First-principles data

Compound & Case & Functional & Remark & Result \\
\hline
Si32C16O48H32 supercell representing OSG (SiCOH) with one CH2 bridge per three oxygen bridges & reaction Si-C + H2S → Si-SH + H-C of one molecule with one Si-C bond, at the transition state for a single 1.87 Å bond selected for its low TS energy, attacked Si coordinated by 2 O and 2 C, leaving C by 2 H and 2 Si at 109°, 110° and 111° to that bond & r²SCAN+rVV10 & the glass is a bond-switching model & Bader charge of the attacked Si 2.95 e; Bader charge of the leaving C -1.09 e; Bader charge of the molecule's S -0.52 e; Bader charge of the transferred H 0.09 e \\
non-crystalline La2Si2O7 & reaction Si-O + NH3 → Si-NH2 + H-O of one molecule with one Si-O bond, at one 1.64 Å bond picked for a low product, with the attacked Si bonded to 4 O, and the leaving O to 1 Si and 2 La at angles of 86° and 165° to the bond, at the transition state & r²SCAN+rVV10 & a learned potential made the glass; other bonds change too & Bader charge of the attacked Si 3.16 e; Bader charge of the leaving O -1.29 e; Bader charge of the molecule's N -1.49 e; Bader charge of the transferred H 0.47 e \\
amorphous HfSiO4 & reaction Si-O + CH3OH → Si-OCH3 + H-O of one molecule with one Si-O bond, at one 1.66 Å bond picked as typical, with the attacked Si bonded to 4 O, and the leaving O to 1 Si and 2 Hf at angles of 100° and 101° to the bond, before the molecule comes & r²SCAN+rVV10 & a learned potential made the glass & Bader charge of the attacked Si 3.21 e; Bader charge of the leaving O -1.45 e \\
a-SiO_x with x = 1.75 (simulation cell: Si40O70) & reaction Si-O + HBr → Si-Br + H-O of one molecule with one Si-O bond, product of attack on a representative 1.63 Å Si–O bond, attacked Si initially coordinated by 4 O, leaving O by 2 Si at 137° to that bond & r²SCAN+rVV10 & the glass is a bond-switching model & Bader charge of the attacked Si 3.11 e; Bader charge of the leaving O -1.49 e; Bader charge of the molecule's Br -0.66 e; Bader charge of the transferred H 0.67 e \\
F-doped silicon oxide (SiOF) with 7 at.% F (amorphous Si36F8O68 model) & reaction Si-O + HBr → Si-Br + H-O of one molecule with one Si-O bond, at one 1.62 Å bond picked for a low transition state, with the attacked Si bonded to 1 F and 3 O, and the leaving O to 2 Si at an angle of 133° to the bond, with the molecule beside it, before it reacts & r²SCAN+rVV10 & the glass is a bond-switching model & Bader charge of the attacked Si 3.27 e; Bader charge of the leaving O -1.62 e; Bader charge of the molecule's Br -0.13 e; Bader charge of the transferred H 0.17 e \\
amorphous Zn2SiO4 & reaction Si-O + HCl → Si-Cl + H-O of one molecule with one Si-O bond, at one 1.63 Å bond picked as typical, with the attacked Si bonded to 4 O, and the leaving O to 1 Si and 2 Zn at angles of 122° and 129° to the bond, before the molecule comes & r²SCAN+rVV10 & a learned potential made the glass & Bader charge of the attacked Si 3.22 e; Bader charge of the leaving O -1.48 e \\
borophosphosilicate glass (Si28B6P4O75, B:P:Si = 3:2:14) & reaction Si-O + HBr → Si-Br + H-O of one molecule with one Si-O bond, pre-reaction complex at a representative 1.62 Å Si–O bond, attacked Si coordinated by 4 O, leaving O by 2 Si at 142° to that bond & r²SCAN+rVV10 & the glass is a bond-switching model & Bader charge of the attacked Si 3.28 e; Bader charge of the leaving O -1.63 e; Bader charge of the molecule's Br -0.32 e; Bader charge of the transferred H 0.29 e \\
hydrogenated amorphous silicon carbon nitride (SiCN:H) with 21 at.% H (model composition Si46N32C26H28) & reaction Si-C + HCl → Si-Cl + H-C of one molecule with one Si-C bond, at one 1.94 Å bond picked for a low transition state, with the attacked Si bonded to 2 N and 2 C, and the leaving C to 4 Si at angles of 85°, 91° and 134° to the bond, at the transition state & r²SCAN+rVV10 & the glass is a bond-switching model; the highest of 2 saddles; a higher saddle may lie on the way & Bader charge of the attacked Si 2.89 e; Bader charge of the leaving C -2.60 e; Bader charge of the molecule's Cl -0.62 e; Bader charge of the transferred H 0.28 e \\